First-principles data

When HfRh3B in Pm-3m is calculated with r2SCAN meta-GGA, the mean phonon frequency ⟨ω⟩ for Hf atoms is 98 cm⁻¹, the mean phonon frequency ⟨ω⟩ for Rh atoms is 153 cm⁻¹ and the mean phonon frequency ⟨ω⟩ for B atoms is 604 cm⁻¹.